Simulation summary

* Cr4V3 (R-3, #148), Cr-site Ti (next to 8 Cr), 1 in 16: DFT-r2SCAN ΔE_sub 0.30 eV
* Y8Sb3Te4 (C2/m), P substituting for Te (site 3 of 3), 1 in 8: DFT (LDA) (remark: doubtful: it includes the strain energy of another functional's geometry) ΔE_sub -0.77 eV
* NiCuZnAl (P4mm), Sn substituting for Al, 1 in 8: DFT-HSE06 (remark: doubtful: it includes the strain energy of another functional's geometry) ΔE_sub 1.30 eV
* Ir2CaSiGe (P4/nmm, #129): DFT-PBEsol E_f -0.78 eV per atom
* Al6Ag (I4/mmm, #139), (101) face, 8.6 Å film: DFT-HSE06 electronic density of states near the Fermi level (within about 0.2 eV) 0.350 states/eV per atom
* AuCu2Zn (P4/mmm), neutral Cu-on-Zn antisite, 32-atom cell: DFT-HSE06 electronic density of states near the Fermi level (within about 0.4 eV) 0.238 states/eV per atom
* ordered Ga0.5Al0.5Bi (R3m, #160), (11-20) face, 4.5 Å film: DFT-r2SCAN VBM depth below vacuum 4.69 eV
* Hf3ZrSe3Te5 (P3m1), neutral Se vacancy (site 1 of 3), 48-atom cell, from the pure elements: rVV10 ΔE_f 3.97 eV